Computed values

## triclinic C13H10N2O4 (P-1, #2)
r²SCAN+rVV10 results
shear modulus: 5.6 GPa
tensile modulus: 14.6 GPa
Poisson's ratio (μ): 0.31
crystallographic density Dx: 1.58 g/cm^3
incompressibility K: 12.7 GPa
Ranganathan–Ostoja-Starzewski anisotropy index: 1.8

## Ba3MnRu2O9 (P-3m1)
r²SCAN+U results
shear modulus: 76.8 GPa
tensile modulus: 196 GPa
Poisson's ratio (μ): 0.27
crystallographic density Dx: 6.77 g/cm^3
incompressibility K: 144 GPa
Ranganathan–Ostoja-Starzewski anisotropy index: 0.18

## Nb5Pt3 (Cmmm)
r2SCAN meta-GGA results
shear modulus: 67.4 GPa
tensile modulus: 184 GPa
Poisson's ratio (μ): 0.36
crystallographic density Dx: 13 g/cm^3
incompressibility K: 222 GPa
Ranganathan–Ostoja-Starzewski anisotropy index: 3.0

## triclinic C13H22N2O (P-1, #2)
r²SCAN+rVV10 results
shear modulus: 7.2 GPa
tensile modulus: 18.0 GPa
Poisson's ratio (μ): 0.25
crystallographic density Dx: 1.28 g/cm^3
incompressibility K: 11.4 GPa
Ranganathan–Ostoja-Starzewski anisotropy index: 1.4

## orthorhombic Rh2Zr (Pnma, #62)
r2SCAN meta-GGA results
shear modulus: 57.6 GPa
tensile modulus: 158 GPa
Poisson's ratio (μ): 0.37
crystallographic density Dx: 10.2 g/cm^3
incompressibility K: 203 GPa
Ranganathan–Ostoja-Starzewski anisotropy index: 0.27

## triclinic Nb2Te9 (P-1, #2)
r²SCAN+rVV10 results
shear modulus: 9.9 GPa
tensile modulus: 25.3 GPa
Poisson's ratio (μ): 0.28
crystallographic density Dx: 6.13 g/cm^3
incompressibility K: 16.1 GPa
Ranganathan–Ostoja-Starzewski anisotropy index: 2.6

## rhombohedral In3Au4La (R-3m, #166)
r2SCAN meta-GGA results
shear modulus: 17.2 GPa
tensile modulus: 47.9 GPa
Poisson's ratio (μ): 0.39
crystallographic density Dx: 11.8 g/cm^3
incompressibility K: 63.6 GPa
Ranganathan–Ostoja-Starzewski anisotropy index: 4.5

## hexagonal Al2PdLa6 (P-62m, #189)
r2SCAN meta-GGA results
shear modulus: 17.6 GPa
tensile modulus: 45.2 GPa
Poisson's ratio (μ): 0.28
crystallographic density Dx: 6.01 g/cm^3
incompressibility K: 33.9 GPa
Ranganathan–Ostoja-Starzewski anisotropy index: 0.36

## trigonal Mo3WSe2S6 (P3m1, #156)
r²SCAN+rVV10 results
shear modulus: 39.4 GPa
tensile modulus: 96.1 GPa
Poisson's ratio (μ): 0.22
crystallographic density Dx: 6.09 g/cm^3
incompressibility K: 40.5 GPa
Ranganathan–Ostoja-Starzewski anisotropy index: 5.3

## triclinic ZnRuLa3 (P-1, #2)
r2SCAN meta-GGA results
shear modulus: 14.0 GPa
tensile modulus: 37.1 GPa
Poisson's ratio (μ): 0.33
crystallographic density Dx: 6.83 g/cm^3
incompressibility K: 33.5 GPa
Ranganathan–Ostoja-Starzewski anisotropy index: 0.75

## orthorhombic Y2BaS4 (Pnma, #62)
r²SCAN+rVV10 results
shear modulus: 35.3 GPa
tensile modulus: 89.9 GPa
Poisson's ratio (μ): 0.27
crystallographic density Dx: 4.13 g/cm^3
incompressibility K: 65.1 GPa
Ranganathan–Ostoja-Starzewski anisotropy index: 0.10
experiment: density 4.03 g/cm³ (CaFe2O4 type, X-ray density)

## tetragonal SnIn6Ba (P4/mmm, #123)
r2SCAN meta-GGA results
shear modulus: 12.6 GPa
tensile modulus: 34.1 GPa
Poisson's ratio (μ): 0.36
crystallographic density Dx: 6.48 g/cm^3
incompressibility K: 40.1 GPa
Ranganathan–Ostoja-Starzewski anisotropy index: 3.0

## orthorhombic In3Zn2Ba3 (Cmcm, #63)
r2SCAN meta-GGA results
shear modulus: 15.9 GPa
tensile modulus: 40.6 GPa
Poisson's ratio (μ): 0.27
crystallographic density Dx: 5.65 g/cm^3
incompressibility K: 29.8 GPa
Ranganathan–Ostoja-Starzewski anisotropy index: 0.72

## monoclinic Bi2Sc4SbAs (P2/m, #10)
r²SCAN+rVV10 results
shear modulus: 42.5 GPa
tensile modulus: 107 GPa
Poisson's ratio (μ): 0.26
crystallographic density Dx: 6.69 g/cm^3
incompressibility K: 73.6 GPa
Ranganathan–Ostoja-Starzewski anisotropy index: 0.87

## rhombohedral CuNiSrSi (R3m, #160)
r2SCAN meta-GGA results
shear modulus: 37.1 GPa
tensile modulus: 96.3 GPa
Poisson's ratio (μ): 0.30
crystallographic density Dx: 5.23 g/cm^3
incompressibility K: 76.1 GPa
Ranganathan–Ostoja-Starzewski anisotropy index: 2.8

## Zr6RuTe2 (P-62m)
r2SCAN meta-GGA results
shear modulus: 60.6 GPa
tensile modulus: 156 GPa
Poisson's ratio (μ): 0.29
crystallographic density Dx: 7.69 g/cm^3
incompressibility K: 121 GPa
Ranganathan–Ostoja-Starzewski anisotropy index: 0.09

## orthorhombic HfMnCuS4 (Imma, #74)
r2SCAN meta-GGA results
shear modulus: 33.8 GPa
tensile modulus: 89.0 GPa
Poisson's ratio (μ): 0.32
crystallographic density Dx: 5.29 g/cm^3
incompressibility K: 80.6 GPa
Ranganathan–Ostoja-Starzewski anisotropy index: 0.63

## orthorhombic CuNi3 (Cmmm, #65)
r2SCAN meta-GGA results
shear modulus: 88.5 GPa
tensile modulus: 232 GPa
Poisson's ratio (μ): 0.31
crystallographic density Dx: 9.29 g/cm^3
incompressibility K: 205 GPa
Ranganathan–Ostoja-Starzewski anisotropy index: 1.3

## tetragonal Co2NbTi (P4/mmm, #123)
r2SCAN meta-GGA results
shear modulus: 79.4 GPa
tensile modulus: 207 GPa
Poisson's ratio (μ): 0.31
crystallographic density Dx: 7.68 g/cm^3
incompressibility K: 179 GPa
Ranganathan–Ostoja-Starzewski anisotropy index: 0.03

## enargite-type Cu3PSe4
r2SCAN meta-GGA results
shear modulus: 31.4 GPa
tensile modulus: 82.2 GPa
Poisson's ratio (μ): 0.31
crystallographic density Dx: 5.47 g/cm^3
incompressibility K: 71.5 GPa
Ranganathan–Ostoja-Starzewski anisotropy index: 0.27

## tetragonal Ru4CaB4 (P4_2/n, #86)
r2SCAN meta-GGA results
shear modulus: 85.9 GPa
tensile modulus: 229 GPa
Poisson's ratio (μ): 0.33
crystallographic density Dx: 7.30 g/cm^3
incompressibility K: 223 GPa
Ranganathan–Ostoja-Starzewski anisotropy index: 0.33

## triclinic FeTe6O13 (P-1, #2)
r²SCAN+U results
shear modulus: 25.8 GPa
tensile modulus: 65.2 GPa
Poisson's ratio (μ): 0.26
crystallographic density Dx: 5.88 g/cm^3
incompressibility K: 46.2 GPa
Ranganathan–Ostoja-Starzewski anisotropy index: 2.0

## orthorhombic ZrInCuSe2S (Cmcm, #63)
r2SCAN meta-GGA results
shear modulus: 28.0 GPa
tensile modulus: 68.3 GPa
Poisson's ratio (μ): 0.22
crystallographic density Dx: 5.69 g/cm^3
incompressibility K: 38.7 GPa
Ranganathan–Ostoja-Starzewski anisotropy index: 0.96

## monoclinic Sr3B2O6 (C2/m, #12)
r2SCAN meta-GGA results
shear modulus: 33.2 GPa
tensile modulus: 88.5 GPa
Poisson's ratio (μ): 0.33
crystallographic density Dx: 4.31 g/cm^3
incompressibility K: 86.6 GPa
Ranganathan–Ostoja-Starzewski anisotropy index: 3.6